Computed values

According to DFT-r2SCAN, the (010) surface of Ba3Ga10GeO20 (C2/m) (ending in 2 O over 2 Ga, from the bulk band edges) has an electron affinity (EA) of 3.9 eV. According to r²SCAN+U, a (001) slab of HfVO$_4$ (#12) (O termination above O and HfV) has a surface formation energy of 1.1 J/m². At the r²SCAN+rVV10 with HSE06 band edges level, C on Sb's site in Na2AuSb (Cmcm) (remark: further charges may be stable) shows an unpaired electron count at charge +1 of 0.00 and an unpaired electron count at charge 0 of 1. According to DFT-HSE06, a (001) slab of SnNb$_2$O$_6$ (#15) (O termination above O and O, from the bulk band edges) has an ionization potential (IP) of 6.8 eV. At the DFT-r2SCAN level, a (111) slab of cubic BaVO$_3$ (a half-occupied layer of V termination above BaO$_3$) shows a change in distance of the outermost V atoms from the slab midplane on relaxation of -0.26 Å. At the r²SCAN+rVV10 level, the neutral cadmium vacancy in CdTe (Cd-rich growth conditions) shows an E$_f$ (unrelaxed) of 3.18 eV and a variation of the total magnetic moment of 0.0 μB. According to r²SCAN with HSE06 band edges, F on O's site in CaGe2O5 (P-1) (site 2i at 0.07 0.93 0.25) (remark: further charges may be stable) has an unpaired electron count at charge +1 of 0.00 and an unpaired electron count at charge 0 of 1. At the DFT-r2SCAN level, a (111) slab of Ti$_3$TaN (#221) (a half-occupied layer of N termination above Ti$_3$Ta) shows a surface formation energy of 2.7 J/m². According to DFT-r2SCAN, the (111) surface of CeOs2B2 (Fddd) (ending in Ce over B) has a surface formation energy of 1.9 J/m². According to DFT-r2SCAN, dilute substitutional scandium on the titanium site in Ti$_6$C$_2$O (#136) has a ΔH$_{sol}$ at saturation of 1.06 eV and a misfit volume ΔV of 4.7 Å³ per solute atom. According to DFT-r2SCAN, a (102) slab of Cu$_4$NiSi$_2$S$_7$ (#1) (1.5 Cu (out of Cu$_4$NiSi$_2$) termination above 7 S, from the bulk band edges) has an electron affinity (EA) of 5.2 eV. At the DFT-r2SCAN level, a (101) slab of CaSc$_4$Rh$_5$ (#123) (ScRh termination above ScRh and CaRh) shows a half the trace of the surface stress tensor (tensile positive) of 0.6 N/m.